Calculated properties

We ran DD-r2SCANH on Li2ClF3 (space group C2/m) and found that its calculated band gap E_g is 6.0 eV.